Computed values

r2SCAN+rVV10 predicts that a short-circuited metal-ferroelectric-metal capacitor with (001)-oriented Pca21 ZrO2 and IrAl(110) electrodes (8 cation planes thick, CsCl-type IrAl strained to fit the film, abrupt single-domain model, polarization counted from cubic fluorite, polarized from bottom to top, with one O moved from the film's outermost layer into the electrode at the bottom interface, one per 80 Å², neutral cell) (remark: not checked against measurements; an electrode reconstructed) has a relaxed vacancy–Zr nearest-neighbor distance of 2.19 Å, a relaxed vacancy–O nearest-neighbor distance of 2.22 Å, a relaxed vacancy–Ir nearest-neighbor distance of 2.01 Å, a relaxed vacancy–Al nearest-neighbor distance of 1.74 Å, a distance from the moved O to the nearest O (after relaxation) of 2.85 Å and an optimized distance between the moved O and the nearest Ir atom of 2.02 Å.